LiRaSb [P63/mmc] by r2SCAN + spin-orbit coupling => valence spin splitting 0.00 meV, valence spin splitting coefficient α 0.00 eV Å, conduction spin splitting 0.00 meV, conduction spin splitting coefficient α 0.00 eV Å
InTa3O9 [Pnma] by r2SCAN + spin-orbit coupling => valence spin splitting 0.00 meV, valence spin splitting coefficient α 0.00 eV Å, conduction spin splitting 0.00 meV, conduction spin splitting coefficient α 0.00 eV Å
ReIn2H5 [I4mm] by r2SCAN + spin-orbit coupling => valence spin splitting 36 meV, conduction spin splitting 0.00 meV, conduction spin splitting coefficient α 0.18 eV Å
Ba2YVO6 [Fm-3m] by r2SCAN + spin-orbit coupling => valence spin splitting 0.00 meV, valence spin splitting coefficient α 0.00 eV Å, conduction spin splitting 0.00 meV, conduction spin splitting coefficient α 0.00 eV Å
Rb3ScSb2 [Ibam] by r2SCAN + spin-orbit coupling => valence spin splitting 0.00 meV, valence spin splitting coefficient α 0.00 eV Å, conduction spin splitting 0.00 meV, conduction spin splitting coefficient α 0.00 eV Å
C8H22I4N2Pb [P21/c] by r2SCAN + spin-orbit coupling => valence spin splitting 0.00 meV, valence spin splitting coefficient α 0.00 eV Å, conduction spin splitting 0.00 meV, conduction spin splitting coefficient α 0.00 eV Å
Li4Ta3NbO12 [R3] by r2SCAN + spin-orbit coupling => valence spin splitting 24 meV, valence spin splitting coefficient α 0.24 eV Å, conduction spin splitting 64 meV, conduction spin splitting coefficient α 0.24 eV Å
Li2Ca3Cl8 [Cmce] by r2SCAN + spin-orbit coupling => valence spin splitting 0.00 meV, valence spin splitting coefficient α 0.00 eV Å, conduction spin splitting 0.00 meV, conduction spin splitting coefficient α 0.00 eV Å
Ta2Pd3S8 [Pbam] by r2SCAN + spin-orbit coupling => valence spin splitting 0.00 meV, valence spin splitting coefficient α 0.00 eV Å, conduction spin splitting 0.00 meV, conduction spin splitting coefficient α 0.00 eV Å
Tl2HgBr2Cl2 [C2/m] by r2SCAN + spin-orbit coupling => valence spin splitting 0.00 meV, valence spin splitting coefficient α 0.00 eV Å, conduction spin splitting 0.00 meV, conduction spin splitting coefficient α 0.00 eV Å
FeGa3 [P42/mnm] by r2SCAN + spin-orbit coupling => valence spin splitting 0.00 meV, valence spin splitting coefficient α 0.00 eV Å, conduction spin splitting 0.00 meV, conduction spin splitting coefficient α 0.00 eV Å
Pb(SH)2 [Pm] by r2SCAN + spin-orbit coupling => valence spin splitting 75 meV, valence spin splitting coefficient α 1.2 eV Å, conduction spin splitting 610 meV
Cs2Cr4O13 [P21/c] by r2SCAN + spin-orbit coupling => valence spin splitting 0.00 meV, valence spin splitting coefficient α 0.00 eV Å, conduction spin splitting 0.00 meV, conduction spin splitting coefficient α 0.00 eV Å
Rb2HfSeS2 [Cmcm] by r2SCAN + spin-orbit coupling => valence spin splitting 0.00 meV, valence spin splitting coefficient α 0.00 eV Å, conduction spin splitting 0.00 meV, conduction spin splitting coefficient α 0.00 eV Å
CsAlP2S7 [C2] by r2SCAN + spin-orbit coupling => valence spin splitting 0.00 meV, conduction spin splitting 3 meV
C14H4N4F6 [P-1] by r2SCAN + spin-orbit coupling => valence spin splitting 0.00 meV, valence spin splitting coefficient α 0.00 eV Å, conduction spin splitting 0.00 meV, conduction spin splitting coefficient α 0.00 eV Å